Simulation summary

| compound | symmetry | case | method | remark | result |
|---|---|---|---|---|---|
| TiTa | P21/m | - | r²SCAN, for the best-conducting or the mean polarisation | above a zero of ε1 at 2.67 eV that is too damped to count | lowest plasmon energy for the most conductive or the average polarisation 19.97 eV |
| VAlB | Cmcm | - | r2SCAN | - | crystallographic density Dx 4.53 g/cc; ΔE vs. competing phases 45 meV atom⁻¹; cohesive energy (E_coh) 5.40 eV per atom; density of states at the Fermi energy 0.52 per eV per atom |
| Fe7PtN2 | P4/mmm | - | r2SCAN | - | V/N 11 Å^3/atom |
| HfTiN | P3m1 | - | PBEsol | - | E_f -1.3 eV per atom |
| Mg2CdSe3 | Cmc2_1 | (100) surface | r²SCAN+rVV10 | - | surface energy 0.5 J/m2 |
| Nb3As | P4_2/n | - | r²SCAN, from the optical spectrum | - | free-carrier plasma frequency ωp 1.95 eV |
| V6O11 | P-1 | - | r2SCAN | - | maximum atomic magnetic moment μ_max 1.26 μB; saturation magnetic polarisation Js 0.55 T; absolute spin polarisation at the Fermi level 100 %; energy by which FM order is favored over the best competing order 13 meV per magnetic atom |
| ordered CuIn0.5Al0.5Se2 | I-4 | - | r2SCAN | - | bulk modulus B0 66 GPa |
| Mg3BN3 | P6_3/mmc | - | r2SCAN | - | bulk modulus B0 108 GPa |
| MgZn2BeO4 | I-42m | temperature: 300 | Boltzmann equation in PET-MAD, on a structure that the potential relaxed and DFT didn't | - | coherence fraction κC/κL at 300 K (MLIP, BTE) 1.00 %; relative weight of the four-phonon channel in the scattering of phonons that carry heat, from MLIP-based Boltzmann transport at 300 K 5.0 %; κ-weighted median phonon MFP (MLIP, BTE, 300 K) 69.6 nm; κ_lat (a axis, 300 K, MLIP-BTE) 29.99 W/(m·K); κ_lat along the b axis at 300 K from the phonon Boltzmann equation with a machine-learned potential 29.99 W/(m·K); c-axis κ_lat at 300 K from Boltzmann transport with a machine-learned force field 23.42 W/(m·K) |
| chalcopyrite AgGaS2 | - | - | AMSET without the carriers' screening of phonons (r²SCAN's bands fitted to HSE06's, with spin-orbit coupling) | - | ratio of POP to total scattering rate for holes in the pristine crystal at T = 600 K 90 %; AMSET peak σS² along the most favorable axis divided by σS² along the least favorable axis at equal p-type doping and 600 K 1.6; doping-optimised p-type AMSET power factor along the most favourable axis at 600 K 11.7 μW/(cm K²); p-type conductivity at p = 10¹⁹ cm⁻³ and 600 K (AMSET) 8 S/cm; AMSET-calculated mobility at 600 K for a hole concentration of 10¹⁹ cm⁻³ 5 cm²/Vs |
| NpNiRu | Imma | - | r2SCAN | - | bulk modulus B0 150 GPa |
| GdCo3B2 | P6/mmm | (10-10) surface | r2SCAN | - | surface energy 2.6 J/m2 |
| ordered In0.5Al0.5Se | I4/mcm | temperature: 300 | Boltzmann equation in the hybrid HSE06 | without scattering by electrons | direction-averaged lattice thermal conductivity κ_lat at 300 K from the HSE06 phonon BTE 1.49 W/(m·K); min. principal κL (300 K, BTE, HSE06) 0.50 W/(m·K); ratio of largest to smallest principal lattice thermal conductivity at 300 K from the phonon Boltzmann equation at the HSE06 level 6.99 |
| ordered Hf0.5Ti0.5Ir3 | P4/mmm | - | r2SCAN | - | vF (rms) 4.94 10⁵ m/s; ħω_p,a 5.69 eV; ħω_p,b 5.69 eV; plasma energy along the c direction 5.34 eV |
| HgBeTe2 | I-42d | - | AMSET without the carriers' screening of phonons (r²SCAN's bands fitted to HSE06's, with spin-orbit coupling) | - | n-type carrier mobility at 600 K computed with AMSET 34 cm²/Vs; maximum n-type power factor at 600 K (AMSET) 25.8 μW/(cm K²); AMSET-predicted Seebeck coefficient α at 600 K for 10¹⁹ cm⁻³ electron doping -405 μV K⁻¹; peak n-type ZT at 600 K with an assumed lattice thermal conductivity 0.87; AMSET electron mobility along the second-best axis at 600 K 47 cm²/Vs; inverse electron lifetime due to polar phonons in the impurity-free crystal at 600 K 132.4 per ps |